Calculated properties

| Crystal | Symmetry | System | Functional | max. atomic spin moment m$_{s}$ [Bohr magnetons] |
|---|---|---|---|---|
| Cr$_{4}$SnS$_{8}$ (001) | F$\bar{4}$3m | film thickness 5.0 Å | HSE06 hybrid DFT | 2.981 |